DFT results

HfPt4(121) surface (I4/m) / the study of adsorption in HSE06 (starting from r2SCAN's structures) / hybrid-DFT (HSE06) adsorption energy for *H -0.68 eV / hybrid-DFT (HSE06) adsorption energy for *S -1.76 eV / difference in adsorption energies (H minus S) at the HSE06 level 1.07 eV
B6Co21Sn2 (Fm-3m) / r2SCAN / average volume per atom 10.0 Å^3/atom
Ba24O40Sn7Zr (I-4m2) / HSE06 / formation enthalpy -2.41 eV atom⁻¹
PbSe2Sn (R-3m) / r2SCAN+rVV10 / mass density 7.20 g/cm³ / energy relative to the most stable decomposition products 26 meV per atom / E_coh 3.54 eV atom⁻¹ / density of states at the Fermi level 0.00 per eV per atom
Cu11Sr3 (Immm) / r2SCAN+rVV10 / magnetization M 0.00 μB/atom
InSb2Se3 (P-3m1) / r2SCAN+rVV10 / formation enthalpy -0.38 eV atom⁻¹
CuLa5Ni4O20Sr5 (P1), point defect O_i / r2SCAN / interstitial oxygen binding energy -0.72 eV / relaxation volume Ω_rel of an interstitial oxygen atom 10.1 Å^3 / change in the cell's net magnetic moment due to a single oxygen interstitial 0.00 μB / abs(ΔV) for one added O atom 10.1 Å^3
AlLa3O6 (Cmc2_1) / an estimate of Ce³⁺'s light (r2SCAN+U ΔSCF and a learned potential's force constants, scaled to measurement) / predicted energy of the 5d–4f luminescence of Ce³⁺ 2.52 eV
Hf4O32Sr23Ti (Cmmm) / r2SCAN0 / calculated bandgap energy 3.00 eV
Cu2In2SeS3 (C2) / HSE06 with spin-orbit coupling where it matters, averaged at 300 K, over all directions / ⟨m_h*⟩ (HSE06) 0.95 m₀
Ni12ScSn3(114) surface (P4/mmm) / r2SCAN / vacuum work function 4.55 eV
Ga2SiS (I-42d) / r2SCAN+rVV10 / average volume per atom 21.3 Å^3/atom
Ru7Sb6Th4 (Im-3m) / r2SCAN+rVV10 / mass density 11.35 g/cm³ / energy relative to the most stable decomposition products -46 meV per atom / E_coh 5.92 eV atom⁻¹ / density of states at the Fermi level 0.35 per eV per atom
HoFeCo (Imma) / r2SCAN / compression modulus 111 GPa
CaAg2In (Fm-3m) / r2SCAN / formation enthalpy -0.32 eV atom⁻¹
LuAlO3 (Pnma) / the study of doping limits (r2SCAN, against HSE06's band edges) / p-type pinning energy relative to the VBM 0.77 eV / n-type doping limit (E_CBM − E_F) 2.09 eV